Sr2YS3 (space group P-3m1) | r2SCAN+rVV10 | modulus of elasticity in shear 45 GPa | Young's modulus (Y) 110 GPa
Al18AsN17 (space group I-42d) | DFT (r2SCAN) | modulus of elasticity in shear 120 GPa | Young's modulus (Y) 299 GPa
monoclinic FeO (space group C2/m) | DFT (r2SCAN) | modulus of elasticity in shear 41 GPa | Young's modulus (Y) 114 GPa [experimental value: FeO (cubic, Fm-3m): shear modulus = 46.8 GPa (single crystal, isotropic average, zero-pressure intercept of linear fit below 4.7 GPa, GHz ultrasonic interferometry)]
NiB36N36 (space group C2/m) | r2SCAN+rVV10 | modulus of elasticity in shear 95 GPa | Young's modulus (Y) 233 GPa
orthorhombic ZrMnGe (space group Pnma) | DFT (r2SCAN) | modulus of elasticity in shear 86 GPa | Young's modulus (Y) 208 GPa
cubic Ba2XeO6 (space group Fm-3m) | DFT (r2SCAN) | modulus of elasticity in shear 30 GPa | Young's modulus (Y) 77 GPa
Co8Ni (space group I4/mmm) | DFT (r2SCAN) | modulus of elasticity in shear 103 GPa | Young's modulus (Y) 265 GPa
trigonal KInHfTeSe6 (space group P312) | r2SCAN+rVV10 | modulus of elasticity in shear 14 GPa | Young's modulus (Y) 34 GPa
cubic Cu24Al7Sn (space group Pm-3m) | DFT (r2SCAN) | modulus of elasticity in shear 49 GPa | Young's modulus (Y) 133 GPa
ZrHgCd (space group Pnma) | DFT (r2SCAN) | modulus of elasticity in shear 35 GPa | Young's modulus (Y) 94 GPa
monoclinic La3ThV4O12 (space group Pm) | DFT (r2SCAN) | modulus of elasticity in shear 75 GPa | Young's modulus (Y) 198 GPa
tetragonal Ni(BF4)F (space group P4/n) | r2SCAN+U+rVV10 | modulus of elasticity in shear 37 GPa | Young's modulus (Y) 92 GPa
Ca2SiB2O7 (space group P-421m) | DFT (r2SCAN) | modulus of elasticity in shear 94 GPa | Young's modulus (Y) 235 GPa
rhombohedral Rb2Hf6N9 (space group R-3) | DFT (r2SCAN) | modulus of elasticity in shear 57 GPa | Young's modulus (Y) 147 GPa
YFe5Ge (space group P4/nmm) | DFT (r2SCAN) | modulus of elasticity in shear 44 GPa | Young's modulus (Y) 117 GPa
monoclinic La2UO6 (space group Cc) | DFT (r2SCAN) | modulus of elasticity in shear 45 GPa | Young's modulus (Y) 114 GPa
cubic Zn3Ga10Ge3P16 (space group P-43n) | DFT (r2SCAN) | modulus of elasticity in shear 57 GPa | Young's modulus (Y) 140 GPa
NbRuBe (space group Pmma) | DFT (r2SCAN) | modulus of elasticity in shear 147 GPa | Young's modulus (Y) 365 GPa
orthorhombic K3CuGeSi3 (space group Pmn21) | DFT (r2SCAN) | modulus of elasticity in shear 13 GPa | Young's modulus (Y) 33 GPa
rhombohedral MgSc2Te4 (space group R-3m) | r2SCAN+rVV10 | modulus of elasticity in shear 22 GPa | Young's modulus (Y) 54 GPa
orthorhombic NbPd (space group Pnma) | DFT (LDA) | modulus of elasticity in shear 71 GPa | Young's modulus (Y) 192 GPa
tetragonal Sr5Mg21Ge15 (space group P4/m) | DFT (r2SCAN) | modulus of elasticity in shear 37 GPa | Young's modulus (Y) 90 GPa
monoclinic PbCuV2O8 (space group C2/m) | r2SCAN+U | modulus of elasticity in shear 39 GPa | Young's modulus (Y) 101 GPa
tetragonal Cs2NaTaTe4 (space group I-42m) | r2SCAN+rVV10 | modulus of elasticity in shear 7 GPa | Young's modulus (Y) 18 GPa